Computed values

Sn9Si7 in P3m1, at 6 GPa
functional: HSE
computed band gap: 0.0 eV